{"compound": "rutile SnO2", "system": "Sn-vacancy-assisted migration of Sn-site Si, path: the lowest for long-range travel along one line, charge -4", "method": "HSE06 hybrid DFT", "remark": "a rival form or path lies close; not checked against measurements", "ΔVm (> 0 if the migration barrier rises under compression) [Å^3]": 4.0, "strain derivative of the migration barrier for biaxial strain in the (001) plane (tensile positive) [meV/%]": -226, "lower limit over orientations of the slope of hopping barrier versus tensile strain, uniaxial loading along [100] [meV/%]": -52, "max. dE_m/dε over orientations (uniaxial stress ∥ [100], tensile ε > 0) [meV/%]": -43}
{"compound": "elementary step COOH* + * → COH* + O* on Ru(0001)", "method": "harmonic transition-state theory on rev-vdW-DF2", "remark": "this method missed its lab check on barriers", "log10(kf/s⁻¹) at 200 °C": 1.2, "log10(kf/s⁻¹) at 300 °C": 3.2, "log10(kf/s⁻¹) at 400 °C": 4.7, "300 °C reverse rate constant per site at unit coverages, log10(k/s⁻¹)": -4.4}
{"compound": "aqueous cleavage of the Si-O bond of Si(OSi(OH)3)2(OH)-OSi(OH)3 (a cluster model of SiO2) by F⁻", "system": "3 extra explicit H2O, [etchant] = 1 M, associative pathway", "method": "ωB97M-V/SMD//B3LYP-D4", "remark": "this method missed its lab check", "contribution of the gas-phase electronic energy to Δ‡G at T = 25 °C [kJ mol⁻¹]": 25.0, "implicit solvation term in ΔG‡ (25 °C) [kJ mol⁻¹]": 20.7, "ΔZPE‡ at 25 °C [kJ mol⁻¹]": 6.2, "thermal enthalpy contribution to the Gibbs free energy of activation at 25 °C [kJ mol⁻¹]": -4.1, "entropy correction (-TΔS) to the Gibbs activation energy at 25 °C [kJ mol⁻¹]": 9.8}
{"compound": "the reaction Al(iPr-amd)(CH3)* → Al(CH3)* + iPr-amd* on Al/Ni-terminated NiAl(110)", "system": "iPr-amd: N,N'-diisopropylacetamidinate", "method": "r2SCAN+rVV10//rev-vdW-DF2", "remark": "the same calculation in rev-vdW-DF2 missed its lab check; DFT didn't follow the whole path", "activation energy (Ea) relative to the adsorbed reactant state [eV]": 0.86}
{"compound": "elementary step Mo(CH2CHCH2)* + * → Mo* + CH2CHCH2* on Mo(110)", "method": "rev-vdW-DF2", "TS Mo···C distance (bond cleavage) [Å]": 3.01, "imaginary frequency of the transition state (magnitude, rigid slab) [1/cm]": 68, "q_Bader(ads) at the TS [e]": -1.01, "ΔE_ZPE‡ for the forward reaction [eV]": -0.01}
{"compound": "elementary step SiHF2* + * → SiF2* + H* on W(110)", "method": "rev-vdW-DF2", "remark": "not checked against measurements", "reaction energy with each species adsorbed separately [eV]": -0.14}
{"compound": "low-density a-InGaZnO4 (ρ = 5.53 g/cm³)", "system": "Zn atom (bonded to 4 O; 3.84 Å from the defect) at an O vacancy (charge +2; the missing O was bonded to 2 In and 1 Ga; nearest metals In at 2.1 Å, In at 2.5 Å, Ga at 2.6 Å, Ga at 3.2 Å and Zn at 3.6 Å)", "method": "HSE06 on r2SCAN geometries", "remark": "such values missed their lab check; a learned potential made the glass; includes a lasting rearrangement of the glass; the sign means little, as η is near 1", "nuclear quadrupole coupling constant C_Q of ⁶⁷Zn [MHz]": 17.8}
{"compound": "reaction [Co(H2O)6]²⁺ + C4H4O6²⁻ ⇌ [Co(C4H4O6)(H2O)3] + 3 H2O in aqueous solution", "system": "ligand, in any protonation state: L-tartrate", "method": "ωB97M-V/SMD//B3LYP-D4 with no outer waters", "remark": "this method missed its lab check; the method's mean absolute error on like measurements is 8.1 log units", "base-10 logarithm of the binding constant K at 25 °C": 10.4, "ΔG°_rxn(25 °C) [kJ mol⁻¹]": -59.5}
{"compound": "tetragonal ZrO2 (P42/nmc) whose cation sites are 6.25% Al and 6.25% Sc and whose O sites are 3.12% vacant for charge compensation", "system": "stress-free, Zr28Al2Sc2O62 SQS supercell, one configuration", "method": "DFT-LDA", "remark": "not checked against measurements; the tetragonal cell is distorted, and is tetragonal only on average", "ε∞ (mean)": 5.34}
{"compound": "fourth transition state in the aqueous cleavage of the Si-N bond of Si(NH2)2-NH in the ring Si(NH2)2NH(SiH2NH)2 (a cluster model of silicon nitride) by OH⁻", "system": "3 further explicit waters, etchant at 1 mol/L, associative path; at this point: Si-N breaks and 2 H transfers", "method": "B3LYP-D4/C-PCM", "length of the Si–N bond to the leaving group [Å]": 2.128, "imag. freq. (abs. value) [1/cm]": 479}
{"compound": "O interstitial in 1:3:2 (In:Ga:Zn) amorphous In-Ga-Zn oxide", "system": "site forming a peroxide in charge state 0, one O bonded to Ga (1.89 Å) and In (2.13 Å), the other to Ga (1.93 Å) and In (2.55 Å)", "method": "r2SCAN meta-GGA", "remark": "a learned potential made the glass; not checked against measurements, and a related check on crystals missed; one site in one model", "(-2/0) charge transition level above the VBM [eV]": 0.52}
{"compound": "IrH(PF3)4* → IrH(PF3)3* + PF3* step on the Si-terminated IrSi(011) surface, indexed with b < a < c", "method": "rev-vdW-DF2", "remark": "this method puts whole depositions too far uphill", "reaction energy with each species adsorbed separately [eV]": -1.87}